First-principles data

According to r²SCAN, TaSi4 in C222 has a formation energy of 0.1 eV/atom.
At the PBEsol level, CaLa2O2 in I4/mmm shows a formation energy of -2.2 eV/atom.